compound, symmetry, system, method, remark, result
InCuCa2, #123, -, r²SCAN-L, doubtful, average Fermi velocity 4.742 10⁵ m/s
AgNi2V, #123, -, vdW-DF2, doubtful, average Fermi velocity 2.557 10⁵ m/s
ZnAgPt2, #123, pressure: 6 GPa, hybrid DFT (HSE06), doubtful, average Fermi velocity 12.06 10⁵ m/s
indium, #63, -, DFT-PBEsol, doubtful, average Fermi velocity 13.44 10⁵ m/s
MgPt2Ga, P4/mmm, -, DFT-PBEsol, doubtful, average Fermi velocity 10.15 10⁵ m/s
Al2CuRu, #160, constrained to the AgCuAl2 lattice, hybrid DFT (HSE06), doubtful, average Fermi velocity 7.602 10⁵ m/s
Pd3Rh, Pm-3m, -, vdW-DF2, doubtful, average Fermi velocity 2.177 10⁵ m/s
CuInSb2, #65, -, optB88-vdW, doubtful, average Fermi velocity 7.934 10⁵ m/s
RuPt3, P4/mmm, -, mBEEF, doubtful, average Fermi velocity 3.889 10⁵ m/s
β-ZrSi, Cmcm, -1.2% uniaxial strain along [010], HLE17, doubtful, average Fermi velocity 4.197 10⁵ m/s
Ca2AuSn, P4/mmm, -, BLYP, doubtful, average Fermi velocity 7.104 10⁵ m/s
L12 AgPt3, #221, -, optB86b-vdW, doubtful, average Fermi velocity 3.905 10⁵ m/s
molybdenum disilicide, #123, constrained to the MoAl2 lattice, rev-vdW-DF2, doubtful, average Fermi velocity 6.584 10⁵ m/s
Cu3Ba, #166, constrained to the BaPt3 lattice, vdW-DF-cx, doubtful, average Fermi velocity 5.552 10⁵ m/s
CdLa2Ba, #99, -, hybrid DFT (HSE06), doubtful, average Fermi velocity 2.570 10⁵ m/s
Pd2ZrSr, #123, "(001) in-plane biaxial strain of -1.5%, no out-of-plane cell relaxation", PBEsol+SOC, doubtful, average Fermi velocity 3.996 10⁵ m/s
Zr2AgCd, P4/mmm, on the lattice of Zr2AgZn, DFT (r2SCAN), -, average Fermi velocity 3.721 10⁵ m/s
Ni2LaGe, #166, -, rSCAN, -, average Fermi velocity 4.354 10⁵ m/s
rubidium silicide, #156, -, HSE06+D3(BJ), doubtful, average Fermi velocity 4.684 10⁵ m/s
PdPtNb2, #123, -, hybrid DFT (HSE06), doubtful, average Fermi velocity 6.215 10⁵ m/s
Nb2MoZn, P4/mmm, -, HSEsol, doubtful, average Fermi velocity 5.258 10⁵ m/s
CuPdBa2, #160, -, TPSS, doubtful, average Fermi velocity 3.218 10⁵ m/s
Zr3Mg, #139, -, DFT-PBEsol, doubtful, average Fermi velocity 2.672 10⁵ m/s
SnCd2Mg, #123, -, WC, doubtful, average Fermi velocity 10.83 10⁵ m/s
RuY2Te, #166, -, hybrid DFT (HSE06), doubtful, average Fermi velocity 2.740 10⁵ m/s
B2 PdMn, #221, +5.4% [110]/[001] shear strain, DFT-PBEsol, not the ground state; doubtful, average Fermi velocity 4.910 10⁵ m/s
SnZr, #63, -, DFT (r2SCAN), doubtful, average Fermi velocity 3.722 10⁵ m/s
InAg, #63, -, hybrid DFT (HSE06), doubtful, average Fermi velocity 12.22 10⁵ m/s
ZnYAgCa, #99, -, DFT-PBEsol, -, average Fermi velocity 3.890 10⁵ m/s; Hill-averaged shear modulus GH 28.44 GPa; modulus of elasticity (Hill average) 72.04 GPa; elastic stiffness c11 79.47 GPa; elastic stiffness c12 37.83 GPa; elastic stiffness c13 36.02 GPa
FeSi, Pm-3m, +1% biaxial strain in the (110) plane, TM, doubtful, average Fermi velocity 1.519 10⁵ m/s
AuLa2, #164, constrained to the La2Ir lattice, SOGGA, doubtful, average Fermi velocity 2.166 10⁵ m/s; intraband plasma frequency ωp (E ∥ ab) 3.212 eV; ρ × λ (directional average) 14.97 10⁻¹⁶ Ω m²
zirconium dialuminide, #191, -, DFT-PBEsol, doubtful, average Fermi velocity 6.234 10⁵ m/s